zinc-blende GaP (space group F-43m), Li on Ga's site, charge -1, spin 1/2, about C3v symmetry; DFT-HSE06; N↑ − N↓ summed over all Ga atoms: 0.05 electrons; N↑ − N↓ summed over all Li atoms: 0.06 electrons; N↑ − N↓ summed over all P atoms: 0.89 electrons
β-gallium sesquioxide, Zn-H pair (Zn_Ga–H_i), q = +1, S = 1/2, 4-fold coordinated Ga site with a mean O–Ga distance of 1.84 Å, approximate C1 symmetry; r2SCAN on HSE06 geometries; N↑ − N↓ summed over all Ga atoms: -0.02 electrons; N↑ − N↓ summed over all H atoms: 0.00 electrons; N↑ − N↓ summed over all O atoms: 1.01 electrons; N↑ − N↓ summed over all Zn atoms: 0.01 electrons
wurtzite gallium mononitride (space group P6_3mc, hexagonal), Mn-H pair (Mn_Ga–H_i), charge state +1, S = 2, approximately Cs symmetry; DFT-HSE06; N↑ − N↓ summed over all Ga atoms: 0.08 electrons; N↑ − N↓ summed over all H atoms: 0.08 electrons; N↑ − N↓ summed over all Mn atoms: 3.71 electrons; N↑ − N↓ summed over all N atoms: 0.13 electrons
indium gallium zinc oxide (space group P2/m, monoclinic), Sn-Zn pair (Sn_Ga–Zn_Ga), Ga/Zn order: rows, net charge: +1, spin: 1/2, symmetry: ~C1; DFT-HSE06; N↑ − N↓ summed over all Ga atoms: -0.01 electrons; N↑ − N↓ summed over all In atoms: 0.00 electrons; N↑ − N↓ summed over all O atoms: 1.00 electrons; N↑ − N↓ summed over all Sn atoms: 0.00 electrons; N↑ − N↓ summed over all Zn atoms: 0.01 electrons
B1 magnesium monoxide, Ga-vacancy pair (Ga_Mg–V_O), q = 0, S = 1/2, near-C4v symmetry; r2SCAN on HSE06 geometries; N↑ − N↓ summed over all Ga atoms: 0.22 electrons; N↑ − N↓ summed over all Mg atoms: 0.44 electrons; N↑ − N↓ summed over all O atoms: 0.34 electrons
tetragonal rutile tin(IV) oxide, Ga-H pair (Ga_Sn–H_i), +1 charge state, S = 1/2, symmetry close to C1; r2SCAN on HSE06 geometries; N↑ − N↓ summed over all Ga atoms: -0.01 electrons; N↑ − N↓ summed over all H atoms: 0.00 electrons; N↑ − N↓ summed over all O atoms: 1.03 electrons; N↑ − N↓ summed over all Sn atoms: -0.02 electrons
wurtzite zinc monoxide (space group P6_3mc, hexagonal), Ga-N pair (Ga_Zn–N_O), Q = +1, S = 1/2, point group ~Cs; PBEsol on HSE06 geometries; N↑ − N↓ summed over all Ga atoms: 0.00 electrons; N↑ − N↓ summed over all N atoms: 0.44 electrons; N↑ − N↓ summed over all O atoms: 0.39 electrons; N↑ − N↓ summed over all Zn atoms: 0.17 electrons